Computed values

formula	symmetry	system	experiment	theory	result
PtAu2Al	I4/mcm	-	-	rVV10+SOC	density of electronic states g(E) within roughly 0.4 eV on either side of the Fermi level 0.392 states/eV per atom
LaMgNi2Ga2	P-3m1	-	-	PBEsol	bulk modulus B 92 GPa
LiRhSe2	R-3m	-	-	PET-OMAD-S (machine-learned potential)	wavenumber of the lowest-lying optical phonon at the Brillouin zone centre (negative if imaginary) 152.0 cm⁻¹
2H-WS2	P63/mmc	+3% uniaxial strain along [11-20]	unstrained WS2 (layer-type, P63/mmc): band gap 1.35 eV	HSE06+D3(BJ)	calculated VBM–CBM gap 1.40 eV